DFT results

(0001) beta-silicon nitride surface, 7.3 Å thick film | revPBE+D3 | conduction band minimum below the vacuum level 3.9 eV [expt.: Si3N4 (amorphous): electron affinity 2 eV]